Simulation summary

compound; space group; system; theory; result
TaZn2; P63/mmc; Li substituting for Zn (6-fold site), 1 in 24; DFT (r2SCAN); "unit-cell parameter a 5.014 Å; c-axis length 8.011 Å; average bond length at the dopant site (6 nearest neighbors) 2.451 Å; relative change in mean atomic volume -0.082 %"
Al₃FeSi₂; I4cm; -; DFT (r2SCAN); "unit-cell parameter a 6.021 Å; c-axis length 9.460 Å"
Al₂VTi₄C₃; R3m; Si replacing C (site 2 of 3), 1 of 12 replaced; DFT-PBEsol; near-Fermi-level density of states (DOS, window half-width ≈ 0.4 eV) 0.436 states/eV per atom
WCo; R-3m; (10-10) surface, 3.9 Å film; hybrid DFT (HSE06); total magnetic moment per atom 0.87 μ_B/atom